Simulation summary

Q: What does r2SCAN give for Cs2AgSbCl6 double perovskite [Fm-3m]?
A: The calculated bandgap is 1.64 eV.